Computed values

hexagonal BiTeCl (space group #186), isolated sheet, number of layers: 2 by PBE+D3(BJ) (remark: doubtful) -> E_vac − E_CBM 5.78 eV
(100)-oriented orthorhombic Zn5S2Se2Te surface (space group #44), slab thickness = 4.0 Å by optB88-vdW -> E_vac − E_CBM 3.55 eV
Pt3Se5S, sheet by DFT-HSE06 (remark: doubtful) -> E_vac − E_CBM 4.21 eV
SrMgSeTe (space group R3m), (11-20) surface, 4.3 Å film by DFT-HSE06 -> E_vac − E_CBM 2.42 eV
(11-20)-oriented hexagonal Al2CO surface (space group #187), slab thickness = 5.2 Å by DFT-PBE -> E_vac − E_CBM 3.09 eV
InAl2P3 (space group P3m1), (11-20) surface, 4.0 Å film by DFT-PBE -> E_vac − E_CBM 3.69 eV
AuBr (space group P42/ncm), sheet, 1 layer by PBE+D3(BJ) -> E_vac − E_CBM 3.39 eV
(11-20)-oriented trigonal InAlN2 surface (space group #156), slab thickness = 6.6 Å by HSE06@PBE -> E_vac − E_CBM 4.03 eV
(010)-oriented M'-type LuTaO4 surface, slab thickness = 16.2 Å by DFT-PBEsol -> E_vac − E_CBM 3.69 eV
(100)-oriented rutile SnO2 surface (space group #136), slab thickness = 7.2 Å by DFT-PBEsol -> E_vac − E_CBM 6.39 eV [expt.: SnO2 (P42/mnm): electron affinity 4.8 eV]
(11-20)-oriented wurtzite ZnSe surface, slab thickness = 4.0 Å by DFT (LDA) -> E_vac − E_CBM 3.06 eV [expt.: ZnSe (F-43m): electron affinity 4.09 eV (300 K)]
(001)-oriented monoclinic CdSnO3 surface (space group #12), slab thickness = 7.0 Å by LAK -> E_vac − E_CBM 6.26 eV
monoclinic In5GaSe6 (space group #8), isolated sheet, 1-layer by HSE06@PBE (remark: doubtful) -> E_vac − E_CBM 4.10 eV
(110)-oriented orthorhombic TiSnS4 surface (space group #74), slab thickness = 10.2 Å by DFT-PBEsol -> E_vac − E_CBM 5.60 eV
NaYS2 (space group R-3m), (11-20) surface, 7.9 Å film by DFT-r2SCAN -> E_vac − E_CBM 2.36 eV
monoclinic SnPtS4 (space group #10), isolated sheet, 1-layer by DFT (LDA) -> E_vac − E_CBM 5.10 eV
(010)-oriented orthorhombic ZnGeN2 surface (space group #33), slab thickness = 9.7 Å by DFT-PBEsol -> E_vac − E_CBM 4.54 eV
(110)-oriented chalcopyrite MgSiN2 surface (space group #122), slab thickness = 8.2 Å by DFT-PBE -> E_vac − E_CBM 2.83 eV
stishovite (SiO2) (space group #136), (001) face, slab thickness = 4.0 Å by DFT-r2SCAN -> E_vac − E_CBM 4.47 eV [expt.: SiO2 (amorphous): electron affinity 0.9 eV (300 K, approximate)]
(100)-oriented monoclinic Mg2Sn3O8 surface (space group #12), slab thickness = 14.8 Å by PBE+D3(BJ) -> E_vac − E_CBM 4.14 eV
molybdomenite (PbSeO3), isolated sheet, number of layers: 2 by DFT-r2SCAN -> E_vac − E_CBM 2.43 eV
(110)-oriented orthorhombic LiBiI4 surface (space group #74), slab thickness = 12.5 Å by DFT-HSE06 -> E_vac − E_CBM 4.17 eV
(100)-oriented orthorhombic GaAl4P5 surface (space group #44), slab thickness = 5.8 Å by DFT (LDA) -> E_vac − E_CBM 5.36 eV
trigonal ZrSSe (space group #164), isolated sheet, number of layers: 4 by PBE+D3(BJ) -> E_vac − E_CBM 5.81 eV